At the r2SCAN meta-GGA level, cubic ReAl₁₂ (Im3̄, No. 204) shows a real part of the dielectric function at 633 nm of -13 and an imaginary part of the dielectric constant at a wavelength of 633 nm of 45.

According to r²SCAN+U, rhombohedral Cs₂Cu₂IrO₆ (R3̄m, No. 166) has a hyperbolic bandwidth of 0.90 eV and a ⟨ε_2^inter⟩ (800–2500 nm) of 20.

According to r2SCAN meta-GGA, trigonal CaMgCu₂Ge₂ (P3̄m1, No. 164) has a mean net atomic charge of Ca from Bader analysis of 1.39 e, a mean net atomic charge of Mg from Bader analysis of 1.62 e, a mean net atomic charge of Cu from Bader analysis of -0.51 e and a mean net atomic charge of Ge from Bader analysis of -1.00 e.

According to r2SCAN meta-GGA, SrCaAu3 (Cmcm) has a L* of 75, an a* of -3, a CIELAB b* of 8 and a CIE 1976 a,b chroma of 9.

According to r2SCAN meta-GGA, CaMg2Pt2 (I4/mmm) has an average QTAIM atomic volume of Ca of 14.3 Å³, an average QTAIM atomic volume of Mg of 6.3 Å³ and an average QTAIM atomic volume of Pt of 37.7 Å³.

According to r2SCAN meta-GGA, monoclinic Ba₈Sn₂Ge (C2/m, No. 12) has a net spin moment of 0.35 μ_B/atom.

At the r2SCAN meta-GGA level, hexagonal Ni₆PtSb (P6̄m2, No. 187) shows a bare intraband plasma frequency ħω_p of 3.71 eV, an unscreened plasma energy (minimum over polarisation directions) of 3.45 eV, a lowest plasmon energy of 14.96 eV, a quasi-static Q_LSPR (−ε_1/ε_2) at 633 nm of 0.44, a solar-weighted absorptance of an optically thick sample of 33 % and a luminous transmittance of a 10 nm thick film of 23 %.

At the r2SCAN meta-GGA level, tetragonal Sc₅Mg₂Co₂Pd (P4/mbm, No. 127) shows a Sc 3d partial density of states at the Fermi level per eV per Sc atom of 0.77, a Co 3d partial density of states at the Fermi level per eV per Co atom of 0.41 and a Pd 4d partial density of states at the Fermi level per eV per Pd atom of 0.12.

At the r²SCAN+rVV10 level, PdCrTe4 (C2/m) shows a volume per atom of 25.5 Å^3/atom.

According to r²SCAN+SOC, triclinic C₁₃H₁₁ClN₂O₂ (P1̄, No. 2) has a r2SCAN band gap with spin-orbit coupling of 1.80 eV.

At the r2SCAN meta-GGA level, rhombohedral V₆Rh₁₂Zn (R3̄, No. 148) shows a L* of 87, an a* of 0.00, a CIELAB b* of 0.00 and a CIE 1976 a,b chroma of 0.00.

According to r²SCAN+rVV10, monoclinic C₅H₅N₆NaO (P2₁/c, No. 14) has a stiffness matrix element C46 of 0.1 GPa.

According to r2SCAN meta-GGA, tetragonal Cs₃PtO₄ (I4/mmm, No. 139) has a critical temperature for antiferromagnetic order of 37 K, a magnetic transition temperature (MFA) of 48 K, a Θ_CW of -51 K, a bandwidth of the spin-wave dispersion of 8.4 meV and a highest magnon speed of 4.9 km/s.

At the r2SCAN meta-GGA level, Ba2Zn3In4Ga (P-4m2) shows a reflectivity (450 nm) of 58 %, a reflectivity (550 nm) of 54 %, a reflectivity (633 nm) of 57 % and a reflectivity (650 nm) of 58 %.

According to r2SCAN meta-GGA, monoclinic K₅InMo₄O₁₆ (C2/c, No. 15) has a conduction-band effective mass at 3° from the c axis of 2.6 m_e, an electron mass parallel to the b-axis of 19 m_e and an electron effective mass at 3° from the normal to the bc plane of 22 m_e.

At the r²SCAN+U+rVV10 shifted to the HSE06 gap level, Cs2TiBr4 (I4/mmm) shows an absorption threshold for vertical transitions at α = 1 μm⁻¹ of 3.74 eV, a computed blueshift of the absorption onset from the bandgap of 1.09 eV, an absorption threshold for vertical transitions at α = 10 μm⁻¹ of 5.32 eV, a direct optical absorption coefficient α at λ = 589 nm of 0.00 per μm and a maximum theoretical PV efficiency for a 0.5-micrometer-thick absorber (direct absorption only) of 1.2 %.

At the r2SCAN meta-GGA level, trigonal CsPbGaF₆ (P312, No. 149) shows a Cs-site V_zz of -4.72 ×10²¹ V/m², an asymmetry parameter η of the Cs EFG tensor of 0.00, an unsigned quadrupole coupling constant (QCC) of Cs of 0.391 MHz, a Cs NQR frequency ν_NQR (highest line) of 0.084 MHz, a Pb-site V_zz of 17.8 ×10²¹ V/m² and an asymmetry parameter η of the Pb EFG tensor of 0.00.

At the HSE06 hybrid DFT level, trigonal NdYCu₂O₄ (P3̄m1, No. 164) (remark: 4f levels left out) shows a computed electronic band gap of 3.84 eV.

At the r²SCAN+rVV10 level, tetragonal PuSb (P4/mmm, No. 123) shows an Im ε_inter at ħω = 3 eV of 10 and an Im ε_inter at ħω = 5 eV of 12.

At the r²SCAN+rVV10 level, the 57Fe Mössbauer effect in monoclinic (NH₄)₂SrFe(CN)₆ (P2₁/c, No. 14) shows a Fe isomer shift relative to α-Fe of -0.22 mm/s, a quadrupolar splitting for Fe of 0.06 mm/s, a Fe-site V_zz of 0.32 ×10²¹ V/m² and an asymmetry parameter η of the Fe EFG tensor of 0.95.

According to r²SCAN+U, trigonal EuAl₂Si₂ (P3̄m1, No. 164) has an average europium spin moment with its induced spin polarisation included of 7.01 μB.

At the r2SCAN meta-GGA level, HfCrAl4 (Pmma) shows a n(Hf 5d) per atom summed over filled states of 3.1, a mean energy of the filled hafnium 5d states measured from the Fermi level of -2.26 eV, a n(Cr 3d) per atom summed over filled states of 5.5, a mean energy of the filled chromium 3d states measured from the Fermi level of -1.79 eV, a n(Al 3p) per atom summed over filled states of 2.2 and a mean energy of the filled aluminum 3p states measured from the Fermi level of -3.72 eV.

At the r2SCAN meta-GGA level, cubic GdV₂Al₂₀ (Fd3̄m, No. 227) shows a density of electronic states at ε_F of 0.33 per eV per atom.

According to r2SCAN meta-GGA, orthorhombic Sc₆Ag₅Zn (Immm, No. 71) has a σ_abs/V for a small spherical nanoparticle in water at λ = 400–700 nm of 26 μm²/μm³ and a σ_abs/V for a small spherical nanoparticle in water at λ = 700–1350 nm of 11 μm²/μm³.

According to r²SCAN+rVV10 shifted to the HSE06 gap, monoclinic KTl₂Cl₄ (C2/m, No. 12) has a long-wavelength limit of the optical refractive index n_∞ of 1.86, a high-frequency dielectric constant ε_∞ of 3.45, an index of refraction at 589 nm of 1.92, a Δn (long-wavelength limit) of 0.038, a Δn(589 nm) of 0.046 and an absorption threshold for vertical transitions at α = 1 μm⁻¹ of 2.86 eV.

At the r2SCAN meta-GGA level, monoclinic Pd₃Se₂ (C2/c, No. 15) shows an Im ε_inter at ħω = 3 eV of 9.6 and an Im ε_inter at ħω = 5 eV of 5.1.

According to r2SCAN meta-GGA, monoclinic Sr₂PdGa₂ (C2/m, No. 12) has a stiffness matrix element C46 of 8.4 GPa.

According to r2SCAN meta-GGA, orthorhombic CaPd₅Au₆ (Cmmm, No. 65) has a density of states at the Fermi level with spin-orbit coupling of 0.35 per eV per atom.

At the r²SCAN+U shifted to the HSE06 gap level, rhombohedral CeUO₄ (R3̄m, No. 166) shows a RI at 589 nm (polarization ⊥ c) of 1.75 and a n (E ∥ c, λ = 589 nm) of 1.00.

According to r2SCAN meta-GGA, tetragonal HfNbFe₂ (P4/mmm, No. 123) has a product of resistivity and electron mean free path along the least favourable axis of 14.1 ×10⁻¹⁶ Ω m².

At the HSE06 hybrid DFT level, triclinic RbHfH₂Cl₈ (P1̄, No. 2) shows a computed direct gap E_g^dir of 1.96 eV and a computed band gap including spin-orbit coupling of 1.84 eV.

At the r²SCAN+U level, tetragonal Mn(VO)₂(PO₄)₂·4H₂O (I4/m, No. 87) shows a distance to the convex hull of 0.0 meV per atom and a crystal density of 2.82 g/cm³.